First-principles data

- cobalt silicide CoSi2 [Fm-3m], P randomly substituted for Si, 5.8 defects per 100 lattice sites, i.e. 9% of the Si sublattice, static lattice, directionally averaged: r²SCAN + Kubo-Greenwood on PBEsol geometries (remark: not checked against measurements; the extrapolation to zero broadening is over 20% unsure) residual resistivity ρ0 4.1 uOhm cm, residual resistivity per unit defect concentration 0.71 μΩ cm per % of sites
- HfN [Fm-3m], randomly placed C atoms on N sites, 2.9 per 100 lattice sites, or 6% of the N sites, atoms at rest, averaged over directions: LDA + Kubo-Greenwood on PBEsol geometries (remark: not checked against measurements) residual resistivity ρ0 1.9 uOhm cm, residual resistivity per unit defect concentration 0.66 μΩ cm per % of sites
- Cu-Al compound CuAl2 [I4/mcm], randomly located oxygen interstitial defects (O_i), defect-to-lattice-site ratio 6.2:100, frozen ions, orientationally averaged: LDA + Kubo-Greenwood on PBEsol geometries (remark: not checked against measurements) residual resistivity ρ0 39.5 uOhm cm, residual resistivity per unit defect concentration 6.4 μΩ cm per % of sites
- Al3Zr [I4/mmm], randomly placed Zr atoms on Al sites, D023 structure, 12.0 per 100 lattice sites, or 16% of the Al sites, atoms at rest, averaged over directions: PBEsol + Kubo-Greenwood (remark: not checked against measurements) residual resistivity ρ0 160 uOhm cm, residual resistivity per unit defect concentration 13 μΩ cm per % of sites
- platinum silicide PtSi [Pnma], chemical (antisite) disorder, chemical long-range order 0.76 on a scale from 0 for random to 1 for ordered, stationary atoms, mean over directions: PBEsol + Kubo-Greenwood (remark: not checked against measurements; the perfect host distorts too; part may come from the host's own distortion; the lattice partly rebuilt itself on relaxing; a cell changed shape, which a film might not allow) residual resistivity ρ0 204 uOhm cm
- tantalum nitride Ta2N [P-3m1], C randomly substituted for N, 3.0 defects per 100 lattice sites, i.e. 9% of the N sublattice, static lattice, directionally averaged: r²SCAN + Kubo-Greenwood on PBEsol geometries (remark: not checked against measurements; the extrapolation to zero broadening is over 20% unsure; unreliable and perhaps mostly an artifact, as the method gives even the perfect crystal a sizable resistivity) residual resistivity ρ0 2.8 uOhm cm, residual resistivity per unit defect concentration 0.92 μΩ cm per % of sites
- titanium silicide Ti5Si3 [P63/mcm], chemical (antisite) disorder, chemical long-range order 0.76 on a scale from 0 for random to 1 for ordered, stationary atoms, mean over directions: PBEsol + Kubo-Greenwood (remark: not checked against measurements; may be somewhat high, as the method gives the perfect crystal a resistivity too; the host has few or slow carriers, so it may be off severalfold) residual resistivity ρ0 193 uOhm cm
- molybdenum nitride Mo2N [I41/amd], vacancies created by randomly removing N atoms, 3.1 defects per 100 lattice sites, i.e. 9% of the N sublattice, static lattice, directionally averaged: r²SCAN + Kubo-Greenwood on PBEsol geometries (remark: not checked against measurements; the perfect host distorts too; even the perfect host changes shape in PBEsol, so it may not keep this structure) residual resistivity ρ0 56.5 uOhm cm, residual resistivity per unit defect concentration 18 μΩ cm per % of sites